## amorphous SiO2 with 4.1 Si-CH3 per nm², B atom (in BF2; bonded to 2 F, and to C of the surface) of reacted BF3 (split into CH3BF2 (with CH3 from the slab, with no bond to the surface) and F (on Si)), coverage 0.69 per nm²
r²SCAN ΔSCF on r²SCAN+rVV10 geometries results
remark: its lab check passed, but had no case like this; one small patch, and a learned potential made the glass; other products may be lower
B 1s binding energy (referenced to the vacuum level of the adsorbate-free surface, calibrated to one measured line): 198.61 eV